| Compound | Case | Method | Remark | log10 of the net rate per site in s⁻¹ at 150 °C, ignoring competing reactions | log10 of the net rate per site in s⁻¹ at 250 °C, ignoring competing reactions | log10 of the net rate per site in s⁻¹ at 350 °C, ignoring competing reactions |
|---|---|---|---|---|---|---|
| amorphous SiO₂ film surface with an areal OH density of 4.1/nm² | reaction [C6H4N3]* + Hf(NMe2)4 → NMe2* + [C6H4N3]Hf(NMe2)3 (Hf(NMe2)4 = tetrakis(dimethylamido)hafnium) at a full inhibitor layer of benzotriazole (bound by benzotriazole + OH* → C6H4N3* + H2O; 2.1 per nm²), 1.45 nm² supercell, gas pressure 10 Pa | transition-state theory on rev-vdW-DF2//r2SCAN+rVV10 | not checked against measurements; an unconfirmed saddle; one patch of a glass that a learned potential made; the slab has a lower form; with estimated vibrations | -8.5 | -7.8 | -7.3 |